Calculated properties

Calculations on YScAl4N6 (space group No. 8) with r²SCAN yield a hole mass (harmonic mean over directions) of 1.434 m_e.

Calculations on Au6CdZrSe3S3 (space group No. 146) with PBEsol (remark: doubtful: the gap is so narrow that the bands may be inverted) yield a hole mass (harmonic mean over directions) of 0.761 m_e.

With rev-vdW-DF2, we obtain for Ge2SSe (space group P21/m) a hole mass (harmonic mean over directions) of 0.482 m_e.

Calculations on HfPb2Si3N8 (space group No. 6) with PBEsol (remark: doubtful) yield a hole mass (harmonic mean over directions) of 1.287 m_e.

With PBE, we obtain for NaLiAl2O4 (space group No. 12) (remark: doubtful) a hole mass (harmonic mean over directions) of 2.393 m_e.

With PBE+D3(BJ), we obtain for a sheet of W2Se3S (space group Cm) (1 layer) a hole mass (harmonic mean over directions) of 0.452 m_e.

Calculations on Mg2CdZn3O6 (space group P31m) with AM05 yield a hole mass (harmonic mean over directions) of 0.663 m_e and an energy of mixing from CdZnO2 and MgZnO2 in the P3m1 structure of -10.45 meV/atom.

With PBE, we obtain for K2La2Zr3SnO12 (space group No. 107) (remark: doubtful) a hole mass (harmonic mean over directions) of 1.394 m_e.

Calculations on Na4SiGeO6 (space group No. 8) with AM05 yield a hole mass (harmonic mean over directions) of 3.810 m_e and an energy of mixing from Na2SiO3 and Na2GeO3 in the Cmc21 structure of 4.183 meV/atom.

Calculations on GaAl4P5 (space group No. 44) with LDA yield a hole mass (harmonic mean over directions) of 0.306 m_e.

With LDA, we obtain for CuAg2TaS2Te2 (space group No. 35) a hole mass (harmonic mean over directions) of 0.454 m_e and an energy of mixing from Cu3TaS2Te2 and Ag3TaS2Te2 in the Cmm2 structure of -10.78 meV/atom.

With LDA, we obtain for GeSb2Se4 (space group No. 160) (remark: doubtful: the gap is so narrow that the bands may be inverted) a hole mass (harmonic mean over directions) of 0.116 m_e.

Calculations on InAlO3 (space group No. 155) with r²SCAN (remark: doubtful) yield a hole mass (harmonic mean over directions) of 1.704 m_e.

With PBE+D3(BJ), we obtain for Hf2ZrS6 (space group No. 12) a hole mass (harmonic mean over directions) of 0.650 m_e, a shear modulus (Hill average) of 28.62 GPa and a Young's modulus (Hill average) of 69.31 GPa.

With r²SCAN, we obtain for Mg4Cd3O7 (space group No. 12) a hole mass (harmonic mean over directions) of 1.243 m_e.

With mBJ, we obtain for Y3LuO6 (space group No. 146) (remark: doubtful) a hole mass (harmonic mean over directions) of 2.622 m_e.

Calculations on Cd3F2Br2Cl2 (space group No. 69) with PBEsol+D3(BJ) (remark: doubtful) yield a hole mass (harmonic mean over directions) of 0.701 m_e.

Calculations on PbCdHgZn3Se6 (space group No. 8) with rev-vdW-DF2 (remark: doubtful) yield a hole mass (harmonic mean over directions) of 1.186 m_e.

With rev-vdW-DF2, we obtain for a 2D sheet of alpha-PbO (3 layers thick) (remark: doubtful) a hole mass (harmonic mean over directions) of 4.913 m_e.

Calculations on Lu4Al3GaO12 (space group No. 146) with MS2 yield a hole mass (harmonic mean over directions) of 1.681 m_e.

Calculations on Li2TeO4 (space group No. 63) with r²SCAN (remark: doubtful) yield a hole mass (harmonic mean over directions) of 2.273 m_e.

Calculations on TlBiF4 (space group No. 113) with PBE yield a hole mass (harmonic mean over directions) of 0.922 m_e.

With r2SCAN+rVV10, we obtain for a 2D sheet of BiSbSTe2 (space group No. 160) (1-layer-thick film) a hole mass (harmonic mean over directions) of 0.292 m_e.

With PBE, we obtain for W3MoS5Te3 (space group No. 6) a hole mass (harmonic mean over directions) of 1.564 m_e.

Calculations on Hg2AlIn3Se8 (space group No. 5) with PBEsol yield a hole mass (harmonic mean over directions) of 0.196 m_e and an energy of mixing from HgIn2Se4 and HgAl2Se4 in the I-4 structure of 2.478 meV/atom.

With PBEsol, we obtain for a 2D sheet of SnPtSeS3 a hole mass (harmonic mean over directions) of 0.462 m_e and an energy of mixing from SnPtS4 and SnPtSe4 as such sheets of 7.526 meV/atom.

Calculations on Cu3Al2InO6 (space group No. 12) with PBE+D3 (remark: doubtful) yield a hole mass (harmonic mean over directions) of 1.208 m_e.

Calculations on Al3PAs2 (space group I-4m2) with RPBE yield a hole mass (harmonic mean over directions) of 0.280 m_e.

With PBEsol, we obtain for NaLi3I4 (space group No. 221) (remark: doubtful) a hole mass (harmonic mean over directions) of 0.669 m_e.

With PBEsol, we obtain for a 2D sheet of SnPtS4 a hole mass (harmonic mean over directions) of 0.483 m_e.

Calculations on Zn2SiGeP4 (space group No. 82) with PBE yield a hole mass (harmonic mean over directions) of 0.251 m_e, a shear modulus (Hill average) of 51.67 GPa, a Young's modulus (Hill average) of 128.5 GPa, a highest zone-centre vibration of the computed cell of 457.6 cm⁻¹ and an energy of mixing from ZnGeP2 and ZnSiP2 in the I-42d structure of 0.481 meV/atom.

With PBEsol, we obtain for Sn2SeS3 (space group No. 1) a hole mass (harmonic mean over directions) of 0.512 m_e and an energy of mixing from SnS2 and SnSe2 in the I-42d structure of 1.419 meV/atom.